DFT results

- gas-phase reaction ScCp3 → ScCp2 + Cp: PBE0-D3(BJ) minimum Sc-C distance to the leaving ligand in the reactant 2.518 Å, longest Sc-C bond length to the leaving ligand in the reactant 2.638 Å, cumulative Wiberg-Mayer bond order of the leaving ligand to the remaining fragment 0.97, QTAIM charge of the leaving ligand in the reactant -0.61 e, unrelaxed electronic dissociation energy 397 kJ mol⁻¹